Cl1 K1 O1 Rb2 in Cmcm, neutral Rb monovacancy (VRb), 30-atom cell, from the pure elements; SOGGA (remark: doubtful: it includes the strain energy of another functional's geometry); defect formation energy: 1.9 eV
(100) Ag1 Cd2 Ga1 O4 surface in I$\bar{4}$2m, 5.1 Å film; PBEsol; ionization energy: 6.4 eV
Cl16 Ge3 Sn3 in P1; r2SCAN+rVV10; mean electron mass: 1.64 m_e
Co1 Mn1 Ni1 Pt1 in Pmmm; r2SCAN; lattice constant a: 3.655 Å; lattice constant b: 3.746 Å; lattice constant c: 3.765 Å
Ag2 Au1 in Immm; SevenNet-0 (machine-learned potential); volume: 18 Å³/atom
La1 Mo2 O8 Rb1 in P4/nnc; GAM; calculated widest gap near the Fermi level: 3.285 eV; calculated gap between filled and empty levels: 3.285 eV
(100) Fe4 Pd3 Pt2 surface in C2/m, 16.0 Å film; PBEsol; net moment: 1.5 μB/atom
stannite Cu2ZnSiTe4 in I-42m, Pt substituting for Si, 1 in 4; r2SCAN; calculated gap between filled and empty levels: 0.000 eV
CoC$_4$N$_2$H$_8$O$_4$ in C2/m, neutral native H interstitial (H$_\text{i}$), 38-atom cell; SCAN+rVV10; net spin moment of the cell: 5 μB; largest spin moment on one atom: 2.638 μB
Ba1 Co4 La2 O10 Sr1 in I4/mmm; HSE06 (remark: doubtful: the run may have ended in a false, metastable or unconverged electronic or spin state); density of states within about 0.4 eV of the Fermi level: 0.100 states/eV per atom; spin polarisation near the Fermi level: 68.58 %; largest spin moment on one atom: 2.328 μB
(110) In1 Pd2 Zn1 surface in Fm$\bar{3}$m, 6.7 Å film; PBEsol; work function: 4.7 eV
In1 Sr2 in P31m, neutral In monovacancy (VIn) (9-fold site), 27-atom cell; r2SCAN; mean outward shift of the defect site's first shell of neighbours: 0.161 Å; largest shift of a host atom: 0.428 Å
H2 I1 Li1 Se1 in Pmma, As atom occupying a Se lattice site (AsSe), 1 in 8; PBEsol (remark: doubtful: the result may have an error that comes from the set-up or the analysis); largest spin moment on one atom: 0.101 μB
Zn8S3Se2Te3 in Pm, neutral Te vacancy (site 2 of 3), 32-atom cell; HLE16; calculated widest gap near the Fermi level: 1.903 eV; calculated gap between filled and empty levels: 1.903 eV
Co1 Rh3 in P6$_3$/mmc, Pt atom occupying a Rh lattice site (PtRh), 1 in 18; r2SCAN; spin polarisation near the Fermi level: -16.30 %
PtTe in R-3m, Zr substituting for Pt, 1 in 14; r2SCAN+rVV10; substitution energy: -0.9 eV
H4 I2 O2 Sr1 in C2/m, neutral H monovacancy (VH), 27-atom cell; HSE06; calculated widest gap near the Fermi level: 2.556 eV; calculated gap between filled and empty levels: 2.303 eV; net spin moment of the cell: 1 μB; largest spin moment on one atom: 0.292 μB
(110) cubic HgF$_2$ surface, 15.7 Å film; r2SCAN+SOC (remark: doubtful: it includes the strain energy of another functional's geometry); surface energy: 0.5 J/m2
HgZnO2 in R-3m, (10-10) surface, 5.5 Å film; HSE06; electron affinity: 4.7 eV
Ga1 Pd2 Sr1 Zn1 in I$\bar{4}$m2, neutral Sr monovacancy (VSr), 25-atom cell, from the pure elements; r2SCAN+SOC (remark: doubtful: it includes the strain energy of another functional's geometry); defect formation energy: 3.6 eV
Ba1 Ca1 Mg1 Te3 in Cmcm; HSE06; lattice constant a: 4.613 Å; lattice constant b: 15.31 Å; lattice constant c: 11.86 Å
B2 RuAl in Pm$\bar{3}$m, Y atom occupying a Ru lattice site (YRu), 1 in 16; HSE06; density of states within about 0.4 eV of the Fermi level: 0.489 states/eV per atom
RuB in Immm, (010) surface, 4.9 Å film; r2SCAN+SOC; surface energy: 3.2 J/m2
Cr4FeAl6 in Immm; PBEsol (remark: not the ground state); calculated band gap: 0.0 eV
Nb3In in Pm-3n, Li substituting for In, 1 in 8; r2SCAN; density of states within about 0.4 eV of the Fermi level: 1.242 states/eV per atom
Ni3CuAl2 in Cmmm; LDA (remark: doubtful: it includes the strain energy of another functional's geometry); energy of formation: -0.5 eV/atom
C1 Si3 Sn1 in R3m, neutral Si monovacancy (VSi) (site 1 of 6), 40-atom cell, from the pure elements; r2SCAN; defect formation energy: 1.7 eV
Au1 P1 Sr1 in P$\bar{6}$m2, Ag atom occupying a Sr lattice site (AgSr) (site 1 of 2), 1 in 12; r2SCAN; density of states within about 0.4 eV of the Fermi level: 0.124 states/eV per atom
TaO in Pm-3m, (110) surface, 6.9 Å film; PBEsol; surface energy: 3.0 J/m2
(010) LiC$_2$HO$_2$ surface in P$\bar{1}$, 9.4 Å film; SCAN (remark: doubtful: it includes the strain energy of another functional's geometry); surface energy: 0.3 J/m2
CaMg3Zn in P21/m, (010) surface, 6.4 Å film; r2SCAN+D3(BJ) (remark: doubtful: it includes the strain energy of another functional's geometry); surface energy: 0.9 J/m2
GaAlNP in Pmn21, neutral Ga-on-P antisite, 32-atom cell, from the pure elements; LDA (remark: doubtful: it includes the strain energy of another functional's geometry); defect formation energy: 2.2 eV